compound	case	method	remark	segregation energy from the tenth atomic layer to the second atomic layer (negative if favourable) [eV]	segregation energy from the tenth atomic layer to the fourth atomic layer (negative if favourable) [eV]	segregation energy from the tenth atomic layer to the sixth atomic layer (negative if favourable) [eV]	segregation energy from the tenth atomic layer to the eighth atomic layer (negative if favourable) [eV]
H-passivated GaP(001) with a 2×2 reconstruction	neutral Ge atom on Ga's site, one hydrogen bonded to each dimer, in-plane cell area 1.18 nm²	r2SCAN+rVV10	this method missed its lab check	-0.46	-0.12	-0.04	-0.04